Calculated properties

Zn + Pb system (two neutral atoms in free space), in the lowest electronic state located
functional: scalar-relativistic r²SCAN
energy spacing of the two most stable electronic configurations identified at an interatomic distance of 0.35 Å: 0.80 eV
energy spacing of the two most stable electronic configurations identified at an interatomic distance of 0.4 Å: 0.20 eV
energy spacing of the two most stable electronic configurations identified at an interatomic distance of 1 Å: 0.30 eV
energy spacing of the two most stable electronic configurations identified at an interatomic distance of 1.1 Å: 0.23 eV
energy spacing of the two most stable electronic configurations identified at an interatomic distance of 1.2 Å: 0.31 eV
energy spacing of the two most stable electronic configurations identified at an interatomic distance of 1.3 Å: 0.75 eV

Zn + Y system (two neutral atoms in free space), in the lowest electronic state located
functional: scalar-relativistic r²SCAN
energy spacing of the two most stable electronic configurations identified at an interatomic distance of 2.2 Å: 0.52 eV
energy spacing of the two most stable electronic configurations identified at an interatomic distance of 2.4 Å: 0.43 eV
energy spacing of the two most stable electronic configurations identified at an interatomic distance of 2.6 Å: 0.08 eV
energy spacing of the two most stable electronic configurations identified at an interatomic distance of 2.8 Å: 0.08 eV

an isolated pair of neutral Co and Kr atoms, lowest electronic state found
functional: scalar-relativistic r²SCAN
energy spacing of the two most stable electronic configurations identified at an interatomic distance of 1.5 Å: 0.51 eV
energy spacing of the two most stable electronic configurations identified at an interatomic distance of 1.6 Å: 0.58 eV
energy spacing of the two most stable electronic configurations identified at an interatomic distance of 1.8 Å: 0.29 eV
energy spacing of the two most stable electronic configurations identified at an interatomic distance of 2 Å: 0.07 eV
energy spacing of the two most stable electronic configurations identified at an interatomic distance of 2.2 Å: 0.08 eV
energy spacing of the two most stable electronic configurations identified at an interatomic distance of 2.4 Å: 0.06 eV

an isolated pair of neutral F and Mo atoms, lowest electronic state found
functional: scalar-relativistic r²SCAN
energy spacing of the two most stable electronic configurations identified at an interatomic distance of 0.5 Å: 0.30 eV
energy spacing of the two most stable electronic configurations identified at an interatomic distance of 0.6 Å: 0.77 eV
energy spacing of the two most stable electronic configurations identified at an interatomic distance of 0.9 Å: 0.92 eV
energy spacing of the two most stable electronic configurations identified at an interatomic distance of 1 Å: 0.30 eV
energy spacing of the two most stable electronic configurations identified at an interatomic distance of 1.1 Å: 0.18 eV
energy spacing of the two most stable electronic configurations identified at an interatomic distance of 1.2 Å: 0.48 eV

an isolated pair of neutral F and Nb atoms, lowest electronic state found
functional: scalar-relativistic r²SCAN
energy spacing of the two most stable electronic configurations identified at an interatomic distance of 1.3 Å: 0.53 eV
energy spacing of the two most stable electronic configurations identified at an interatomic distance of 1.4 Å: 0.21 eV
energy spacing of the two most stable electronic configurations identified at an interatomic distance of 1.5 Å: 0.14 eV
energy spacing of the two most stable electronic configurations identified at an interatomic distance of 1.6 Å: 0.45 eV

an isolated pair of neutral Ne and Ag atoms, lowest electronic state found
functional: scalar-relativistic r²SCAN
energy spacing of the two most stable electronic configurations identified at an interatomic distance of 0.5 Å: 0.36 eV
energy spacing of the two most stable electronic configurations identified at an interatomic distance of 0.7 Å: 0.77 eV
energy spacing of the two most stable electronic configurations identified at an interatomic distance of 0.8 Å: 0.54 eV
energy spacing of the two most stable electronic configurations identified at an interatomic distance of 0.9 Å: 0.50 eV
energy spacing of the two most stable electronic configurations identified at an interatomic distance of 1 Å: 0.40 eV
energy spacing of the two most stable electronic configurations identified at an interatomic distance of 1.1 Å: 0.54 eV

Nb + Pt system (two neutral atoms in free space), in the lowest electronic state located
functional: scalar-relativistic r²SCAN
energy spacing of the two most stable electronic configurations identified at an interatomic distance of 0.9 Å: 0.05 eV
energy spacing of the two most stable electronic configurations identified at an interatomic distance of 1 Å: 0.24 eV
energy spacing of the two most stable electronic configurations identified at an interatomic distance of 1.1 Å: 0.37 eV
energy spacing of the two most stable electronic configurations identified at an interatomic distance of 1.2 Å: 0.01 eV
energy spacing of the two most stable electronic configurations identified at an interatomic distance of 1.3 Å: 0.07 eV
energy spacing of the two most stable electronic configurations identified at an interatomic distance of 1.4 Å: 0.44 eV

He + Fe system (two neutral atoms in free space), in the lowest electronic state located
functional: scalar-relativistic r²SCAN
energy spacing of the two most stable electronic configurations identified at an interatomic distance of 2.6 Å: 0.07 eV
energy spacing of the two most stable electronic configurations identified at an interatomic distance of 2.8 Å: 0.04 eV
energy spacing of the two most stable electronic configurations identified at an interatomic distance of 3 Å: 0.02 eV

Si + Tl system (two neutral atoms in free space), in the lowest electronic state located
functional: scalar-relativistic r²SCAN
energy spacing of the two most stable electronic configurations identified at an interatomic distance of 2 Å: 0.09 eV
energy spacing of the two most stable electronic configurations identified at an interatomic distance of 2.2 Å: 0.60 eV

Ti + Cu system (two neutral atoms in free space), in the lowest electronic state located
functional: scalar-relativistic r²SCAN
energy spacing of the two most stable electronic configurations identified at an interatomic distance of 0.8 Å: 0.26 eV
energy spacing of the two most stable electronic configurations identified at an interatomic distance of 0.9 Å: 0.22 eV
energy spacing of the two most stable electronic configurations identified at an interatomic distance of 1 Å: 0.07 eV
energy spacing of the two most stable electronic configurations identified at an interatomic distance of 1.1 Å: 0.09 eV
energy spacing of the two most stable electronic configurations identified at an interatomic distance of 1.2 Å: 0.20 eV
energy spacing of the two most stable electronic configurations identified at an interatomic distance of 1.3 Å: 0.29 eV

Ru + Bi system (two neutral atoms in free space), in the lowest electronic state located
functional: scalar-relativistic r²SCAN
energy spacing of the two most stable electronic configurations identified at an interatomic distance of 0.45 Å: 0.10 eV
energy spacing of the two most stable electronic configurations identified at an interatomic distance of 0.7 Å: 0.62 eV
energy spacing of the two most stable electronic configurations identified at an interatomic distance of 0.9 Å: 0.10 eV
energy spacing of the two most stable electronic configurations identified at an interatomic distance of 1.2 Å: 0.91 eV
energy spacing of the two most stable electronic configurations identified at an interatomic distance of 1.3 Å: 0.06 eV
energy spacing of the two most stable electronic configurations identified at an interatomic distance of 1.4 Å: 0.18 eV

La + Hf system (two neutral atoms in free space), in the lowest electronic state located
functional: scalar-relativistic r²SCAN
energy spacing of the two most stable electronic configurations identified at an interatomic distance of 2.4 Å: 0.22 eV

an isolated pair of neutral Y atoms, lowest electronic state found
functional: scalar-relativistic r²SCAN
energy spacing of the two most stable electronic configurations identified at an interatomic distance of 1.5 Å: 0.74 eV
energy spacing of the two most stable electronic configurations identified at an interatomic distance of 1.6 Å: 0.49 eV
energy spacing of the two most stable electronic configurations identified at an interatomic distance of 1.8 Å: 0.11 eV
energy spacing of the two most stable electronic configurations identified at an interatomic distance of 2 Å: 0.13 eV
energy spacing of the two most stable electronic configurations identified at an interatomic distance of 2.2 Å: 0.05 eV
energy spacing of the two most stable electronic configurations identified at an interatomic distance of 2.4 Å: 0.01 eV

an isolated pair of neutral I and Lu atoms, lowest electronic state found
functional: scalar-relativistic r²SCAN
energy spacing of the two most stable electronic configurations identified at an interatomic distance of 0.4 Å: 0.09 eV
energy spacing of the two most stable electronic configurations identified at an interatomic distance of 0.5 Å: 0.85 eV
energy spacing of the two most stable electronic configurations identified at an interatomic distance of 1.1 Å: 0.40 eV
energy spacing of the two most stable electronic configurations identified at an interatomic distance of 1.2 Å: 0.74 eV
energy spacing of the two most stable electronic configurations identified at an interatomic distance of 1.3 Å: 0.70 eV
energy spacing of the two most stable electronic configurations identified at an interatomic distance of 1.4 Å: 0.48 eV

an isolated pair of neutral As and Ag atoms, lowest electronic state found
functional: scalar-relativistic r²SCAN
energy spacing of the two most stable electronic configurations identified at an interatomic distance of 0.3 Å: 0.96 eV
energy spacing of the two most stable electronic configurations identified at an interatomic distance of 0.4 Å: 0.06 eV
energy spacing of the two most stable electronic configurations identified at an interatomic distance of 1 Å: 0.53 eV
energy spacing of the two most stable electronic configurations identified at an interatomic distance of 1.1 Å: 0.15 eV
energy spacing of the two most stable electronic configurations identified at an interatomic distance of 1.2 Å: 0.34 eV
energy spacing of the two most stable electronic configurations identified at an interatomic distance of 1.3 Å: 0.70 eV

Se + Mo system (two neutral atoms in free space), in the lowest electronic state located
functional: scalar-relativistic r²SCAN
energy spacing of the two most stable electronic configurations identified at an interatomic distance of 0.3 Å: 0.86 eV
energy spacing of the two most stable electronic configurations identified at an interatomic distance of 0.45 Å: 0.35 eV
energy spacing of the two most stable electronic configurations identified at an interatomic distance of 0.5 Å: 0.60 eV
energy spacing of the two most stable electronic configurations identified at an interatomic distance of 0.6 Å: 0.72 eV
energy spacing of the two most stable electronic configurations identified at an interatomic distance of 0.7 Å: 0.86 eV
energy spacing of the two most stable electronic configurations identified at an interatomic distance of 0.8 Å: 0.54 eV